Calculated properties

In experiments on Al2S3 (wurtzite), the band gap is 4.1 eV (298 K). According to DFT-HSE06, Al2S3 [I41md] has a computed band gap of 4.25 eV.
At the DFT-HSE06 level, the Al3 Ru1 Sc3 Sn2 (10-10) surface [P-62m] (film 18.0 angstroms in thickness) shows a computed band gap of 0.00 eV.
At the DFT-HSE06 level, the C1 Ge3 Si3 Sn1 (010) surface [Amm2] (film 12.3 angstroms in thickness) shows a computed band gap of 0.00 eV.
At the optB88-vdW level, Fe₂P₂O₇ (iron(II) pyrophosphate) [C2/m] shows a computed band gap of 0.21 eV.